Al3Pt2 [P-3m1, no. 164], Al-site Nb (NbAl) (6-fold site), 1-in-18 replacement
functional: r²SCAN-L
electronic DOS in a window of about ±0.4 eV centered on the Fermi energy: 0.269 states/eV per atom

La3Cr2N6 [I4/mmm], (101) surface, 3.7 Å film
functional: r2SCAN meta-GGA
specific surface energy: 1.07 J m-2

ScAsSe [Pnma, no. 62], (001) surface, 13.6 Å thick
functional: r2SCAN meta-GGA
calculated direct gap E_g,dir: 0.852 eV

CdPb5Se3Te3 [P1, no. 1], neutral Pb vacancy (VPb) (next to 1 Se and 5 Te), 24-atom supercell, elemental reference states
functional: r2SCAN meta-GGA
energy of formation: 2.26 eV

ordered Ta0.2Nb0.8Mo [P4/mmm, no. 123], (110) surface, 6.8 Å thick
functional: HSE06 hybrid DFT
workfunction: 4.70 eV

1T-PtSe2 [P-3m1, no. 164], Pt-site Fe (FePt), 1-in-9 replacement
functional: HSE06 hybrid DFT
remark: doubtful: it includes the strain energy of another functional's geometry
energy of substitution: 1.09 eV

Ga4Pd2RuCa [R-3m, no. 166], neutral Ga-on-Pd antisite defect (GaPd), 32-atom supercell, elemental reference states
functional: HSE06 hybrid DFT
remark: doubtful: it includes the strain energy of another functional's geometry
energy of formation: 1.10 eV

Ga6CrLa2 [Fm-3m, no. 225]
functional: r2SCAN meta-GGA
remark: not the ground state
degree of spin polarisation around E_F: -19.37 %
maximum local spin moment: 3.272 μ_B

V2TaGe6 [C222, no. 21], vanadium-site Zr (Zr_V), 1-in-8 replacement
functional: HSE06 hybrid DFT
electronic DOS in a window of about ±0.4 eV centered on the Fermi energy: 0.318 states/eV per atom

NaCsSb [I4/mmm, no. 139], Sb-site As (AsSb), 1-in-10 replacement
functional: B3LYP
remark: doubtful
calculated max. energy gap near E_F: 0.864 eV
calculated energy gap between occupied and unoccupied states: 0.864 eV

Sn5NiY3 [P31m, no. 157]
functional: r2SCAN meta-GGA
cell length a: 7.746 Å
c-axis lattice parameter: 4.229 Å

ScInGe2O7 [C2], neutral In interstitial, 33-atom cell
functional: r²SCAN+rVV10
calculated max. energy gap near E_F: 1.777 eV
calculated energy gap between occupied and unoccupied states: 0.000 eV

Hf3RhAu2Al3 [P-62m], (10-10) surface, 17.3 Å film
functional: MS-B86bl
remark: doubtful: it includes the strain energy of another functional's geometry
specific surface energy: 2.00 J m-2

AlGa3B4N8 [Cm, no. 8], neutral N vacancy (VN) (site 5 of 6), 32-atom supercell, elemental reference states
functional: r²SCAN+rVV10
energy of formation: 2.66 eV

CuAg5ZnO8 [Immm]
functional: GAM
electronic DOS in a window of about ±0.4 eV centered on the Fermi energy: 0.526 states/eV per atom
mixing enthalpy with respect to Fm-3m Cu6ZnO8 and Fm-3m Ag6ZnO8: -1.992 meV/atom

Ta2Zr2Se7S [Pm, no. 6], pair in the close arrangement
functional: DFT-LDA
remark: doubtful: it includes the strain energy of another functional's geometry
pair interaction energy E_int (negative values indicate attraction): 0.016 eV